1. SiO2(101) (α-cristobalite, 4.9 single silanols/nm²), reaction O-SnMe3* + H2O → O-SnMe2(OH)* + CH4 (co-reactant's ligand exchange; following O-H* + SnMe4 → O-SnMe3* + CH4; the grafted Sn is bonded to one O of the surface), calculated in a cell of 1.63 square nanometers: transition-state theory on HSE06-D3(BJ)//r²SCAN+rVV10 with a CCSD(T) cluster correction (remark: r2SCAN+rVV10 missed its lab check on barriers) log10 of the number of barrier crossings per second per free site from the gas at 1 Torr and 100 °C -12.1, log10 of the number of barrier crossings per second per free site from the gas at 1 Torr and 200 °C -9.1, log10 of the number of barrier crossings per second per free site from the gas at 1 Torr and 300 °C -7.1, log10 of the number of barrier crossings per second per free site from the gas at 1 Torr and 400 °C -5.7, base-10 log of the elementary-step rate constant, in s⁻¹, from the adsorbed initial state at 100 °C -9.3, base-10 log of the elementary-step rate constant, in s⁻¹, from the adsorbed initial state at 200 °C -4.6
2. Si(110) with a monolayer of H (one on each outermost Si atom), etch step (*Si)(*SiH)2Si(NH2) + H2O(g) → (*Si)(*SiH)Si(NH2)(OH) + *SiH2 (H2O breaking the Si-Si chain bond), computational cell spanning 1.25 nm² in the surface plane: transition-state theory on HSE06-D3(BJ)//r²SCAN+rVV10 (remark: r2SCAN+rVV10 missed its lab check on barriers) decadic logarithm of the barrier-crossing frequency per vacant site in s⁻¹ from the gas at 1 Torr and 25 °C -31.9, decadic logarithm of the barrier-crossing frequency per vacant site in s⁻¹ from the gas at 1 Torr and 250 °C -17.5, decadic logarithm of the barrier-crossing frequency per vacant site in s⁻¹ from the gas at 1 Torr and 600 °C -9.7, log base 10 of the per-second reaction rate constant of the adsorbed species at 25 °C -26.6, log base 10 of the per-second reaction rate constant of the adsorbed species at 250 °C -10.7
3. Ge(111) with a monolayer of H (one on each outermost Ge atom), etch step (*Ge)SiH(OH)2 + HF(g) → *GeH + SiHF(OH)2(g) (HF breaking the last Si-Ge back bond), computational cell spanning 1.25 nm² in the surface plane: transition-state theory on r²SCAN+rVV10 (remark: this method missed its lab check on barriers) decadic logarithm of the barrier-crossing frequency per vacant site in s⁻¹ from the gas at 1 Torr and 25 °C -12.5, decadic logarithm of the barrier-crossing frequency per vacant site in s⁻¹ from the gas at 1 Torr and 250 °C -6.0, decadic logarithm of the barrier-crossing frequency per vacant site in s⁻¹ from the gas at 1 Torr and 600 °C -2.5, log base 10 of the per-second reaction rate constant of the adsorbed species at 25 °C -9.8, log base 10 of the per-second reaction rate constant of the adsorbed species at 250 °C -0.2, log base 10 of the per-second reaction rate constant of the adsorbed species at 600 °C 5.0